Within r²SCAN, the (211) surface plane of VMn4B3 (I4/mcm, #140) is found to have a γ_surf of 2.81 J m⁻².